Q: What does r²SCAN give for Rh5Fe2Mo (space group I4/mmm, tetragonal)?
A: The largest sphere-integrated spin magnetisation is 3.26 Bohr magnetons.

Q: What does r²SCAN give for Rh6Cr5As (space group Immm, orthorhombic)?
A: The total magnetic moment per atom is 0.00 μB/atom.

Q: What does r²SCAN give for AcYO2S (space group P4mm, tetragonal)?
A: The DOS effective mass m_d* of the conduction band is 1.5 mₑ, the N_C (300 K) is 4.4e+19 cm^-3, the energy separation between the two lowest conduction bands is 0.39 eV, the hole eff. mass is 1.3 mₑ, the m_h* (DOS) is 2.3 mₑ and the VB effective density of states at room temperature is 8.7e+19 cm^-3.

Task: estimate the r²SCAN result for Ga3AuTi2 (space group Imm2, orthorhombic).
Answer: ρλ figure of merit along the worst transport axis 54.4 ×10⁻¹⁶ Ω m²

Task: estimate the r²SCAN result for Zn5AgPt4 (space group P4/mmm, tetragonal).
Answer: average partial charge on platinum by Bader partitioning -0.69 e, average partial charge on silver by Bader partitioning -0.22 e and average partial charge on zinc by Bader partitioning 0.60 e

Task: estimate the r²SCAN result for MnPt5Sn (space group P4/mmm).
Answer: average partial charge on manganese by Bader partitioning 1.14 e, average partial charge on platinum by Bader partitioning -0.44 e and average partial charge on tin by Bader partitioning 1.07 e

Q: What does r²SCAN give for the 119Sn Mössbauer effect in SnAl2Ga2 (space group P4/mbm, tetragonal)?
A: The Sn isomer shift relative to CaSnO3 or SnO2 is 2.70 mm/s, the Sn Mössbauer ΔE_Q is 0.50 mm/s, the EFG tensor eigenvalue V_zz for Sn is -6.06 ×10²¹ V/m² and the quadrupole asymmetry parameter for tin is 0.00.

Task: estimate the r²SCAN result for Rh6WMg5 (space group Immm, orthorhombic).
Answer: ρλ figure of merit along the worst transport axis 21.2 ×10⁻¹⁶ Ω m²

Q: What does r²SCAN give for YbLaS3 (space group Cmcm, orthorhombic)?
A: The ρλ figure of merit along the worst transport axis is 860 ×10⁻¹⁶ Ω m².

Q: What does r2SCAN+U give for Fe2O5Te (space group P21/c, monoclinic)?
A: The hole effective mass along b is 3.2 mₑ, the m_h* (5° from c) is 9.6 mₑ and the hole effective mass at 5 degrees from the direction perpendicular to the bc plane is 30 mₑ.

Q: What does r²SCAN give for CuIr2B2 (space group I4/mmm, tetragonal)?
A: The ε″ (interband, 0.5 eV) is 25, the ε″ (interband, 0.75 eV) is 12, the ε″ (interband, 1 eV) is 7.7, the ε″ (interband, 1.25 eV) is 11, the ε″ (interband, 1.5 eV) is 13 and the ε″ (interband, 2 eV) is 21.

Task: estimate the r2SCAN+U result for Ti2O2F3 (space group Cc, monoclinic).
Answer: modulus of rigidity 53.4 GPa, E-modulus 137 GPa, Poisson ratio (ν) 0.29, density ρ 3.81 g/cm^3, bulk modulus (K) 104 GPa and universal elastic anisotropy (A_U) 1.6

Task: estimate the r2SCAN+rVV10 result for the 121Sb Mössbauer effect in PdNaCsSb2 (space group Cmcm, orthorhombic).
Answer: Sb Mössbauer isomer shift with respect to InSb -0.01 mm/s, e²qQ for Sb -9.60 mm/s, EFG tensor eigenvalue V_zz for Sb 21.9 ×10²¹ V/m² and quadrupole asymmetry parameter for antimony 0.23

Q: What does r²SCAN give for La2CoGa10 (space group I4/mmm)?
A: The electron occupation of the 5d subshell per lanthanum atom is 2.1, the band center ε_5d − E_F of occupied La states is -2.68 eV, the electron occupation of the 4f subshell per lanthanum atom is 0.2, the band center ε_4f − E_F of occupied La states is -1.38 eV, the electron occupation of the 3d subshell per cobalt atom is 8.0 and the band center ε_3d − E_F of occupied Co states is -1.23 eV.

Q: What does r²SCAN give for Sn2PtFeNb2 (space group I-42d, tetragonal)?
A: The V/N is 18.9 Å³ per atom.

Task: estimate the r²SCAN result for SrNbP2O8 (space group C2/m, monoclinic).
Answer: CBM effective mass 6.20 mₑ

Task: estimate the r2SCAN+rVV10 shifted to the HSE06 gap result for ZnAu2(CN)8·8H2O (space group P-1, triclinic).
Answer: zero-frequency electronic refractive index 1.61, electronic dielectric constant 2.59, 589 nm refractive index 1.63, long-wavelength birefringence 0.199, birefringence at a wavelength of 589 nm 0.210 and ν_d 47

Task: estimate the r²SCAN result for YFe4Ga (space group F-43m).
Answer: reflection dip wavelength λ_dip 690 nm and reflectivity at the dip wavelength 49 %

Task: estimate the r2SCAN+rVV10 result for Ruddlesden–Popper SnCs2I4.
Answer: energy above hull (E_hull) 32 meV per atom, atomization energy per atom 2.80 eV/atom, density ρ 4.17 g/cm^3 and formation energy with SOC -1.231 eV/atom

Task: estimate the r²SCAN result for GaAu2Ba5 (space group I4/mcm, tetragonal).
Answer: ⟨V_Bader⟩(Ba) 34.9 Å^3, ⟨V_Bader⟩(Au) 39.7 Å^3 and ⟨V_Bader⟩(Ga) 54.9 Å^3

Q: What does r²SCAN give for Zn2GeF8 (space group C2/m)?
A: The EFG tensor eigenvalue V_zz for Zn is -3.74 ×10²¹ V/m², the quadrupole asymmetry parameter for zinc is 0.32, the Zn NQCC (absolute value) is 11.0 MHz, the highest Zn NQR frequency is 3.25 MHz, the EFG tensor eigenvalue V_zz for Ge is 2.64 ×10²¹ V/m² and the quadrupole asymmetry parameter for germanium is 0.14.

Task: estimate the r²SCAN result for Mo3ZrB2C2 (space group Amm2, orthorhombic).
Answer: elastic constant C11 526 GPa, elastic constant C12 188 GPa, elastic constant C13 148 GPa, elastic constant C22 518 GPa, elastic constant C23 149 GPa and elastic constant C33 599 GPa

Task: estimate the r²SCAN result for GaRuSc4 (space group P4/mmm, tetragonal).
Answer: ħω_p 2.44 eV, rms band velocity at the Fermi level 2.35 ×10⁵ m/s, interconnect figure of merit ρλ 21.9 ×10⁻¹⁶ Ω m², lowest plasma frequency ω_p 0.93 eV, ħω_p (max) 2.92 eV and ρ × λ (best axis) 15.6 ×10⁻¹⁶ Ω m²

Q: What does r²SCAN give for Co2Mg2Y7 (space group Imm2, orthorhombic)?
A: The modulus of rigidity is 18.7 GPa, the E-modulus is 49.1 GPa, the Poisson ratio (ν) is 0.31, the density ρ is 4.34 g/cm^3, the bulk modulus (K) is 43.6 GPa and the universal elastic anisotropy (A_U) is 0.15.